Calculated properties

the gas-phase dissociative electron attachment e⁻ + ZnMe2(SMe2) → ZnMe(SMe2) + CH3⁻ | CCSD(T)//ωB97X-D3(BJ) (remark: not checked against measurements) | thermochemical threshold E_th(0 K): 3.18 eV
the gas-phase dissociative electron attachment e⁻ + SbH2(NEt2) → SbH(NEt2) + H⁻ | CCSD(T)//ωB97X-D3(BJ) (remark: not checked against measurements) | thermochemical threshold E_th(0 K): 1.90 eV
gas-phase dissociative electron attachment e⁻ + La(NH2)(OEt)2 → La(OEt)2⁻ + NH2 | CCSD(T)//ωB97X-D3(BJ) (remark: not checked against measurements) | thermochemical threshold E_th(0 K): 3.02 eV
the gas-phase ion-pair formation e⁻ + Si(CH2SiMe3)F3 → SiF3⁻ + CH2SiMe3⁺ (rearranged) + e⁻ | CCSD(T)//ωB97X-D3(BJ) (remark: not checked against measurements) | thermochemical threshold E_th(0 K): 8.57 eV
gas-phase ion-pair formation e⁻ + InMe2(NMe3) → InMe2⁻ + NMe3⁺ + e⁻ | CCSD(T)//ωB97X-D3(BJ) (remark: not checked against measurements) | thermochemical threshold E_th(0 K): 7.26 eV
the gas-phase dissociative ionization e⁻ + Se(NEt2)(OH) → Se(OH)⁺ + NEt2 + 2 e⁻ | ωB97M-V//ωB97X-D3(BJ) (remark: not checked against measurements) | thermochemical threshold E_th(0 K): 11.31 eV
gas-phase DEA of the acetamidinate compound Mn(OH)(Me-amd) to Mn(OH)⁻ plus the neutral N,N'-dimethylacetamidinate radical, Me-amd: N,N'-dimethylacetamidinato | B2GP-PLYP-D3(BJ)//ωB97X-D3(BJ) (remark: not checked against measurements) | thermochemical threshold E_th(0 K): 3.04 eV
gas-phase dissociative electron attachment e⁻ + PCl2(OtBu) → PCl2⁻ + OtBu | CCSD(T)//ωB97X-D3(BJ) (remark: not checked against measurements) | thermochemical threshold E_th(0 K): 2.12 eV
gas-phase dissociative electron attachment e⁻ + NbCl4(NEtMe) → NbCl4 + NEtMe⁻ | ωB97M-V//ωB97X-D3(BJ) (remark: not checked against measurements) | thermochemical threshold E_th(0 K): 1.80 eV
the gas-phase dissociative ionization e⁻ + Cu(Me-amd)2 → Cu(Me-amd)⁺ + Me-amd + 2 e⁻, Me-amd: N,N'-dimethylacetamidinato | r2SCAN-D4//ωB97X-D3(BJ) (remark: not checked against measurements) | thermochemical threshold E_th(0 K): 9.72 eV
gas-phase dissociative electron attachment e⁻ + SiF4(NHMe2) → SiF3(NHMe2) + F⁻ | CCSD(T)//ωB97X-D3(BJ) (remark: not checked against measurements) | thermochemical threshold E_th(0 K): 3.56 eV
gas-phase ion-pair formation e⁻ + Si(NMe2) → Si⁻ + NMe2⁺ (rearranged) + e⁻ | PBE0-D3(BJ)//ωB97X-D3(BJ) (remark: not checked against measurements) | thermochemical threshold E_th(0 K): 8.31 eV
gas-phase dissociative ionization e⁻ + NiCl2(tmeda) → NiCl2 + tmeda⁺ + 2 e⁻, tmeda: tetramethylethylenediamine | ωB97M-V//ωB97X-D3(BJ) (remark: not checked against measurements) | thermochemical threshold E_th(0 K): 9.58 eV
the gas-phase dissociative ionization e⁻ + PMe2(OiPr) → PMe(OiPr) + CH3⁺ + 2 e⁻ | ωB97M-V//ωB97X-D3(BJ) (remark: not checked against measurements) | thermochemical threshold E_th(0 K): 12.79 eV
gas-phase dissociative electron attachment e⁻ + P(SiMe3)Cl2 → PCl2 + SiMe3⁻ | ωB97M-V//ωB97X-D3(BJ) (remark: not checked against measurements) | thermochemical threshold E_th(0 K): 2.06 eV
gas-phase dissociative electron attachment e⁻ + La(NMe2)2(OH) → La(NMe2)(OH)⁻ + NMe2 | r2SCAN-D4//ωB97X-D3(BJ) (remark: not checked against measurements) | thermochemical threshold E_th(0 K): 2.65 eV